Simulation summary

| compound | symmetry | method | first-step mass uptake from ice [%] |
|---|---|---|---|
| Cr2SiO5 | I41/amd | DFT-r2SCAN | 8.5 |
| CaLaAlSiO6 | F-43m | DFT-r2SCAN | 2.7 |